Task: estimate the RPBE on rescaled rev-vdW-DF2 geometries result for C in place of one Mo atom in the top plane of the stepped Mo(321) surface (C relaxes off the site) (remark: the same calculation in rev-vdW-DF2 missed its lab check on pure metals).
Answer: substitutional incorporation energy (C supplied by gaseous CH₄ minus 2 H₂, displaced Mo going to crystalline Mo) 1.22 eV and segregation energy relative to the equivalent site 4.0 Å below the surface (negative if this site is favored) -2.78 eV

Q: What does RPBE on rescaled rev-vdW-DF2 geometries give for a substitutional Al impurity at a lattice site 3.7 Å beneath the (100) surface of Rh (remark: the same calculation in rev-vdW-DF2 missed its lab check on pure metals)?
A: The E_f(Al_Rh) with respect to solid Al and Rh is -1.69 eV.

Task: estimate the r2SCAN+rVV10 on rescaled rev-vdW-DF2 geometries result for the δ-Ni₂Si(100) slab in which one Si atom 3.5 Å below the Ni-terminated surface is replaced by O (axes b < a < c) (remark: the same calculation in rev-vdW-DF2 missed its lab check on pure metals; the clean slab may be magnetic).
Answer: substitution energy of O for Si (O referenced to gas-phase H₂O minus H₂, Si to solid Si) 4.00 eV

Q: What does r2SCAN+rVV10 on rescaled rev-vdW-DF2 geometries give for P in place of one Si atom in the top plane of the Ni/Si-terminated NiSi(111) surface (axes b < a < c) (remark: the same calculation in rev-vdW-DF2 missed its lab check on pure metals)?
A: The substitutional impurity formation energy (μ_P set by gaseous PH₃ minus 3/2 H₂, μ_Si by bulk solid Si) is -0.72 eV and the segregation energy relative to the equivalent site 4.9 Å below the surface (negative if this site is favored) is -0.68 eV.

Q: What does BEEF-vdW on rescaled rev-vdW-DF2 geometries give for Sb in place of one Cu atom in the top plane of the Cu(111) surface (remark: the same calculation in rev-vdW-DF2 missed its lab check on pure metals)?
A: The substitutional impurity formation energy (μ_Sb set by gaseous SbH₃ minus 3/2 H₂, μ_Cu by bulk solid Cu) is -2.18 eV and the segregation energy relative to the equivalent site 4.1 Å below the surface (negative if this site is favored) is -1.45 eV.

Task: estimate the r2SCAN+rVV10 on rescaled rev-vdW-DF2 geometries result for Zn_Mo in MoSi₂(10-11) (hexagonal, Si termination, site depth 1.2 Å) (Zn relaxes off the site) (remark: the same calculation in rev-vdW-DF2 missed its lab check on pure metals).
Answer: E_f(Zn_Mo) with respect to solid Zn and Mo 1.87 eV and segregation energy relative to the equivalent site 4.6 Å below the surface (negative if this site is favored) -1.72 eV

Task: estimate the BEEF-vdW on rescaled rev-vdW-DF2 geometries result for titanium replacing one ruthenium atom in the topmost atomic plane of the aluminum/ruthenium-terminated (110) surface of RuAl (remark: the same calculation in rev-vdW-DF2 missed its lab check on pure metals).
Answer: E_f(Ti_Ru) with respect to solid Ti and Ru -0.53 eV and segregation energy relative to the equivalent site 4.2 Å below the surface (negative if this site is favored) -0.52 eV

Q: What does RPBE on rescaled rev-vdW-DF2 geometries give for Mg substituting for one Ni atom at a depth of 0.2 Å in Al/Ni-terminated NiAl(110) (Mg relaxes off the site) (remark: the same calculation in rev-vdW-DF2 missed its lab check on pure metals)?
A: The substitution energy of Mg for Ni relative to solid Mg and ferromagnetic bulk Ni is 0.46 eV and the segregation energy relative to the equivalent site 4.2 Å below the surface (negative if this site is favored) is -1.57 eV.

Q: What does r2SCAN+rVV10 on rescaled rev-vdW-DF2 geometries give for one molybdenum atom incorporated on the titanium sublattice of C54-type TiSi₂ at 4.7 Å below the silicon-terminated (111) face (axes a < b < c) (remark: the same calculation in rev-vdW-DF2 missed its lab check on pure metals; the clean surface is partly reconstructed)?
A: The E_f(Mo_Ti) with respect to solid Mo and Ti is 0.37 eV.

Q: What does BEEF-vdW on rescaled rev-vdW-DF2 geometries give for Ag in place of one Mo atom 0.6 Å below the Si-terminated Mo3Si(110) surface (remark: the same calculation in rev-vdW-DF2 missed its lab check on pure metals)?
A: The E_f(Ag_Mo) with respect to solid Ag and Mo is 0.87 eV and the segregation energy relative to the equivalent site 4.1 Å below the surface (negative if this site is favored) is -2.04 eV.

Task: estimate the rev-vdW-DF2 result for a substitutional Sb impurity at a lattice site 4.6 Å beneath the (10-10) surface of Ru (remark: this method missed its lab check on pure metals).
Answer: substitutional impurity formation energy (μ_Sb set by gaseous SbH₃ minus 3/2 H₂, μ_Ru by bulk solid Ru) -0.42 eV

Task: estimate the RPBE on rescaled rev-vdW-DF2 geometries result for Ag in place of one Ir atom in the top plane of the Ir(111) surface (remark: the same calculation in rev-vdW-DF2 missed its lab check on pure metals).
Answer: E_f(Ag_Ir) with respect to solid Ag and Ir 0.20 eV and segregation energy relative to the equivalent site 4.4 Å below the surface (negative if this site is favored) -1.42 eV